Calculated properties

At the rev-vdW-DF2 level, SiHN(C(CH3)(NCH3))(CH3)* → SiN(C(CH3)(NCH3))(CH3)* + H* on the Ru(0001) surface (remark: this method missed its lab check) shows an activation energy from the adsorbed reactant of 0.22 eV.